DFT results

At the perturbation theory (r²SCAN) level, RbCu3Se2 in P-3m1 shows an ε<sub>∞</sub> used in AMSET of 5.3.
At the r²SCAN level, M-type LuTaO4 in C2/c shows a density of 9.82 g/cm^3, a ΔE vs. competing phases of -60 meV per atom and an E<sub>coh</sub> of 7.46 eV/atom. In the lab, LuTaO4 (phase not stated) shows a density of 9.75 g/cm³.
At the DD-r²SCANH level, LiScO<sub>2</sub> in R-3m, #166 shows a DD-r²SCANH direct–fundamental gap difference E<sub>g</sub>,dir − E<sub>g</sub> of 0.89 eV.
At the r²SCAN level, SrSn<sub>2</sub>O<sub>5</sub> in Cmce, #64 shows a density of 6.12 g/cm^3, a ΔE vs. competing phases of 172 meV per atom and an E<sub>coh</sub> of 4.90 eV/atom.
According to r²SCAN+rVV10, Ga<sub>4</sub>AlSb<sub>5</sub> in Imm2, #44 has a max. principal κ<sub>L</sub> (300 K, BTE, r2SCAN) of 35.52 W m⁻¹ K⁻¹.
At the r²SCAN level, Tb2RhAl3 in P63/mmc shows a ħω_p (r²SCAN) of 3.03 eV, a ρ(300 K) for 8 nm × 8 nm wire from r2SCAN of 49.2 uOhm cm, an electron-phonon resistivity at 77 K in the Ziman approximation of 9.39 uOhm cm, a r2SCAN Drude scattering time τ at 300 K of 9.3 fs, a r2SCAN phonon-limited TCR at 300 K of 0.365 % per K and a resistivity anisotropy ρ<sub>max</sub>/ρ<sub>min</sub> (r2SCAN) of 1.91.
According to r²SCAN, the (411) surface plane of K<sub>3</sub>Pt<sub>4</sub>Pb<sub>4</sub> in I-43m, #217 has a surface energy per unit area of 0.5 J/m^2.
At the r²SCAN level, the (310) surface plane of Fe<sub>2</sub>Be in I4/mcm, #140 shows a work function of 4.3 eV.
At the r²SCAN+rVV10 level, Hf2SnSb3 in P21/m shows a mean atomic volume of 23 Å^3/atom.
According to r²SCAN+rVV10, the (210) surface of Ba4Sn2Bi5 in P2/m has a surface energy per unit area of 0.5 J/m^2.
According to r²SCAN, α-FeP4 in P21/c has a net magnetic moment μ of 0.0 μB/atom.
According to Boltzmann equation in r²SCAN, with Cs's mass set to 39.1, CsPt2Se3 in R-3m (temperature: 300, mass of: Cs, mass: 39.1) has a relative coherence contribution to the lattice thermal conductivity at 300 K (BTE, r2SCAN, one element's mass changed) of 3.48 %, a relative weight of four-phonon processes in the scattering of heat-conducting phonons at 300 K after changing the mass of one atomic species (r2SCAN Boltzmann transport) of 9.9 %, a mean free path above which phonons carry half of the heat at 300 K (Boltzmann transport equation, r²SCAN, altered mass for one element) of 45.6 nm, a κ<sub>ph</sub>,a (300 K, r2SCAN BTE, modified mass for one atomic species) of 4.17 W m⁻¹ K⁻¹, a κ<sub>l</sub>,b (300 K, BTE, r2SCAN, mass substitution on one element) of 4.17 W m⁻¹ K⁻¹ and a κ<sub>L</sub> along c at 300 K (r2SCAN BTE, mass of one atomic species changed) of 0.76 W m⁻¹ K⁻¹.
At the r²SCAN level, In11S16 in P-4m2 shows a density of 4.54 g/cm^3, a ΔE vs. competing phases of 18 meV per atom, an E<sub>coh</sub> of 3.46 eV/atom and a density of states at the Fermi level of 0.14 per eV per atom.
At the r²SCAN level, the (210) surface of CaZn11 in I41/amd shows a work function of 4.1 eV.
According to GGA-PBEsol, the (010) surface plane of Ba<sub>2</sub>Sr<sub>3</sub>Pd in Cmcm, #63 has a work function of 2.6 eV.
At the r²SCAN+rVV10 level, 2H-WTe<sub>2</sub> shows a lattice thermal conductivity along the most conductive direction at 300 K (dispersion-corrected r2SCAN) of 26.1 W m⁻¹ K⁻¹.
According to Meep, on PBEsol, La<sub>2</sub>Cu<sub>2</sub>Tl in Cmmm, #65 (gap: HSE06, wavelength: 248, period: 100, width: 30, height: 150) has a WGP extinction ratio at 248 nm of 20.6 dB and an optical transmission through the wire-grid polarizer (WGP) at 248 nm of 45 %.
At the r²SCAN level, Ho<sub>3</sub>FeO<sub>6</sub> in R-3, #148 (remark: without scattering by spins) shows a κ<sub>ph</sub>,a (300 K, r2SCAN BTE) of 8.62 W m⁻¹ K⁻¹, a lattice contribution to the thermal conductivity along b at 300 K (Boltzmann transport, r2SCAN meta-GGA) of 8.62 W m⁻¹ K⁻¹, a lattice thermal conductivity along [001] at 300 K obtained by solving the BTE with r2SCAN force constants of 7.13 W m⁻¹ K⁻¹, a mean κ<sub>lat</sub> at 300 K with no phonon–isotope scattering (r2SCAN phonon BTE) of 8.12 W m⁻¹ K⁻¹ and a max. principal κ<sub>L</sub> (300 K, BTE, r2SCAN) of 8.62 W m⁻¹ K⁻¹.
According to strained cells' stresses (r²SCAN), SnNb<sub>2</sub>O<sub>6</sub> in C2/c, #15 has a longitudinal elastic modulus (AMSET input) of 190 GPa.
According to r²SCAN+rVV10, the (10-3) surface plane of BiSb<sub>3</sub>Se<sub>6</sub> in P2<sub>1</sub>/m, #11 has a surface energy per unit area of 0.2 J/m^2.
At the r²SCAN level, ZnAlAsS in R3m shows a shear modulus G of 40 GPa and an elastic modulus (E) of 102 GPa.
At the r²SCAN+U level, Cu9(PO4)8 in P-1 shows a mean atomic volume of 12 Å^3/atom.
At the r²SCAN level, KBiO3 in I4/mcm shows a mean atomic volume of 15 Å^3/atom.
At the r²SCAN level, CuSbS in Pnma, #62 shows a mean atomic volume of 22 Å^3/atom.